formula	symmetry	case	functional	result
hcp tin (0001) surface	-	21.3 Å slab	LDA+SOC	density of states N(E) averaged over approximately E$_F$ ± 0.2 eV 0.596 states/eV per atom
CuTiSb	I4/mmm	-	PBEsol	density of states N(E) averaged over approximately E$_F$ ± 0.2 eV 0.551 states/eV per atom; isotropic shear modulus μ (Hill approximation) 50.74 GPa; Young's modulus (Voigt–Reuss–Hill average) 133.7 GPa; single-crystal elastic constant C11 185.4 GPa; single-crystal elastic constant C12 99.63 GPa; single-crystal elastic constant C13 79.41 GPa
NiCaSi$_2$ (11$\bar{2}$0) surface	P6$_3$/mmc	7.7 Å slab	HSE06	density of states N(E) averaged over approximately E$_F$ ± 0.2 eV 0.284 states/eV per atom
AlAg$_3$Au$_4$ (110) surface	P4/mmm	8.4 Å slab	PBEsol	density of states N(E) averaged over approximately E$_F$ ± 0.2 eV 0.292 states/eV per atom
TaTi (100) surface	Cmmm	9.3 Å slab	HSE06	density of states N(E) averaged over approximately E$_F$ ± 0.2 eV 1.183 states/eV per atom
TiPd	P4/mmm	(110) surface, 9.9 Å film	PBEsol	density of states N(E) averaged over approximately E$_F$ ± 0.2 eV 1.507 states/eV per atom
In$_4$Sr$_2$Ba$_3$ (10$\bar{1}$1) surface	P$\bar{3}$m1	13.8 Å slab	PBEsol	density of states N(E) averaged over approximately E$_F$ ± 0.2 eV 0.706 states/eV per atom
RuMo$_2$V$_3$ (110) surface	P4/mmm	6.4 Å slab	r2SCAN+SOC	density of states N(E) averaged over approximately E$_F$ ± 0.2 eV 1.045 states/eV per atom